Computed values

RbSn3As3 (Pnma) by r²SCAN+rVV10 → binding energy of a hydrogen-like donor 22.0 meV, orbital radius of a hydrogen-like donor 22.4 Å, static permittivity that screens a point charge 14.4
Ba2CdSe3 (Pnma) by r2SCAN → binding energy of a hydrogen-like donor 26.8 meV, orbital radius of a hydrogen-like donor 20.6 Å, static permittivity that screens a point charge 13.0
SrZnO2 (Pnma) by r2SCAN → binding energy of a hydrogen-like donor 36.3 meV, orbital radius of a hydrogen-like donor 15.1 Å, static permittivity that screens a point charge 13.0
Mg2CdZn2Te5 (C2) by r²SCAN+rVV10 → binding energy of a hydrogen-like donor 26.7 meV, orbital radius of a hydrogen-like donor 29.9 Å, static permittivity that screens a point charge 9.0
ZnAl2O4 spinel (Fd-3m) by r2SCAN → binding energy of a hydrogen-like donor 88.9 meV, orbital radius of a hydrogen-like donor 9.4 Å, static permittivity that screens a point charge 8.6
Zn3BeSe4 (I-42m) by LDA → binding energy of a hydrogen-like donor 21.0 meV, orbital radius of a hydrogen-like donor 35.9 Å, static permittivity that screens a point charge 9.5
MgHg2Te3 (Cc) by r²SCAN+rVV10 → binding energy of a hydrogen-like donor 4.0 meV, orbital radius of a hydrogen-like donor 116.2 Å, static permittivity that screens a point charge 15.4
Ho2Ti2O7 (Fd-3m) by r2SCAN → binding energy of a hydrogen-like donor 0.57 meV, orbital radius of a hydrogen-like donor 61.4 Å
K2GeAs2 (Ibam) by r2SCAN → binding energy of a hydrogen-like donor 204.6 meV, orbital radius of a hydrogen-like donor 3.8 Å, static permittivity that screens a point charge 10.1
Cd2SeS (P-4m2) by r2SCAN → binding energy of a hydrogen-like donor 19.3 meV, orbital radius of a hydrogen-like donor 38.7 Å, static permittivity that screens a point charge 9.6
perovskite HoGaO3 by r2SCAN → binding energy of a hydrogen-like donor 23.6 meV, orbital radius of a hydrogen-like donor 16.4 Å, static permittivity that screens a point charge 18.3
zinc-blende MgS by r2SCAN → binding energy of a hydrogen-like donor 111.7 meV, orbital radius of a hydrogen-like donor 10.4 Å, static permittivity that screens a point charge 6.2
Cd2Si2As3P (C2) by r2SCAN → binding energy of a hydrogen-like donor 9.2 meV, orbital radius of a hydrogen-like donor 58.2 Å, static permittivity that screens a point charge 13.4
BeGa2S4 (I-42m) by r2SCAN → binding energy of a hydrogen-like donor 55.3 meV, orbital radius of a hydrogen-like donor 15.2 Å, static permittivity that screens a point charge 8.6
GeSiS4 (I-4) by r²SCAN+rVV10 → binding energy of a hydrogen-like donor 215.3 meV, orbital radius of a hydrogen-like donor 4.4 Å, static permittivity that screens a point charge 7.8
Ca3Ga2S6 (R-3m) by r²SCAN+rVV10 → binding energy of a hydrogen-like donor 49.0 meV, orbital radius of a hydrogen-like donor 15.2 Å, static permittivity that screens a point charge 9.7